First-principles data

Compound  Space group  Case  Method  Remark  Result
AgS4SrTa  P21/m, #11  (001) surface plane, 7.7 Å thick layer  r2SCAN  -  surface energy 0.39 J/m2
In2N4ScY  P4mm, #99  -  PBEsol  -  bulk modulus 178 GPa
AuBrCa2O2  R-3m, #166  (11-20) surface plane, 9.4 Å thick layer  r2SCAN+D4  -  electron affinity 1.74 eV
CsCuS  Cmcm, #63  sulfur-site selenium, 1-in-12 replacement  SOGGA  doubtful: it includes the strain energy of another functional's geometry  substitution energy 0.26 eV
AgBa6N  R-3, #148  neutral hydrogen interstitial, periodic cell with 32 atoms  r2SCAN+SOC  -  density of states within about 0.4 eV of the Fermi level 1.009 states/eV per atom
NiWO4  P2/c  Fe substituting for W, 1 in 4  PBEsol  not the ground state; doubtful: the moment doesn't fit the electron count, so bands are partly filled on this k-mesh  net spin moment of the cell 8.897 μB; largest spin moment on one atom 1.828 μB
Ag2ZnIn  I4/mmm  (100) surface, 8.3 Å film  LDA  doubtful: it includes the strain energy of another functional's geometry  surface energy 1.04 J/m2
EuCrO4  I41/amd  (100) surface, 7.3 Å film  r2SCAN  -  surface energy 0.46 J/m2